{"formula": "an isolated pair of neutral Na and Lu atoms", "case": "lowest electronic state found, spin-unrestricted", "xc": "scalar-relativistic ωB97M-V", "remark": "unlike r2SCAN's", "net number of unpaired spins (0.8 Å apart)": 2, "net number of unpaired spins (0.9 Å apart)": 2, "net number of unpaired spins (1 Å apart)": 2, "net number of unpaired spins (1.1 Å apart)": 2, "net number of unpaired spins (1.2 Å apart)": 2, "net number of unpaired spins (1.3 Å apart)": 2}
{"formula": "NbCl5/Ge(100) adsorption system, bare p(2×2) substrate with buckled dimers", "case": "intact molecule, surface coverage 0.78 nm^-2", "xc": "HSE06-D3//r²SCAN+rVV10", "remark": "the same calculation in r2SCAN+rVV10 missed its lab check; partly dissociated, with a bond stretched by over 18%", "adsorption energy (negative if bound) [eV]": -2.18}
{"formula": "free pair of neutral iron and rhodium atoms", "case": "lowest state found, head-on (180° c.m. scattering), c.m. energies", "xc": "scalar-relativistic r²SCAN", "remark": "not checked against measurements", "distance of closest approach (at 1 eV) [Å]": 1.640, "distance of closest approach (at 3 eV) [Å]": 1.571, "distance of closest approach (at 10 eV) [Å]": 1.427, "distance of closest approach (at 30 eV) [Å]": 1.238, "distance of closest approach (at 100 eV) [Å]": 1.012, "distance of closest approach (at 300 eV) [Å]": 0.804}
{"formula": "hydroxylated monoclinic HfO2(-111), with 2.3 terminal OH and 2.3 bridging OH per nm²", "case": "C atom (bonded to H, 2 C and Mg; one of 5 alike) of intact adsorbed MgCp2, coverage 0.76 per nm²", "xc": "HSE06 ΔSCF on r²SCAN+rVV10 geometries", "remark": "its lab check passed, but had no case like this; partly dissociated, with a bond stretched by over 18%", "core-level C 1s binding energy (from the vacuum level of the adsorbate-free surface, calibrated to one measured line) [eV]": 288.56}
{"formula": "amorphous oxide with a metal composition of In:Ga:Zn = 5:1:3", "case": "H atom (neighbours Zn at 1.74 Å (which has 5 O); nearest O at 2.42 and 2.48 Å) with the most spin in its sphere at interstitial H (charge 0; as H on metal; nearest metals Zn at 1.7 Å, In at 2.7 Å, In at 2.9 Å, Zn at 2.9 Å and In at 3.5 Å)", "xc": "DFT-r2SCAN", "remark": "a learned potential made the glass; the structure isn't a minimum in HSE06; this form is never the stable one in HSE06", "isotropic ¹H hyperfine coupling [MHz]": 999, "principal ¹H hyperfine value (smallest in size) [MHz]": 997, "principal ¹H hyperfine value (middle in size) [MHz]": 999, "principal ¹H hyperfine value (largest in size) [MHz]": 1001}
{"formula": "an extra C atom in amorphous Ta2N", "case": "mean over cells, without zero-point energy", "xc": "RPBE on rescaled r²SCAN geometries", "remark": "not checked against measurements; an unconverged hop may be higher; for H in metallic glasses such barriers are mostly above the measured ones; a learned potential made the glass", "activation energy of permeation (per atom, from diamond) [eV]": 1.24, "activation energy of diffusion [eV]": 2.42}
{"formula": "AlMe2Cl on clean GaN(10-10)", "case": "intact molecule, surface coverage 1.01 nm^-2", "xc": "ωB97M-V//r²SCAN+rVV10", "remark": "not checked against measurements; at best metastable, as a reacted form is lower in r2SCAN+rVV10", "adsorption energy (against half a free [AlMe2Cl]2 molecule) [eV]": -2.36}
{"formula": "O_N in an amorphous-Al2O3 stack between TiN(001) electrodes carrying 5.2×10¹⁴ additional O per cm²", "case": "6-fold Ti-coordinated site in the electrode, 4.3 Å from interface 1, 8.6×10¹³ cm⁻²", "xc": "DFT-PBEsol", "remark": "one site in one model; not checked against measurements", "formation energy at the electrode's Fermi level (against O2 molecules and N2 molecules) [eV]": -1.50}